Computed values

According to PBE, the (010) facet of ordered In0.5Ga0.5P0.5As0.5 (space group No. 8) (8.2 Å thick film) has an ionisation energy of 5.2 eV.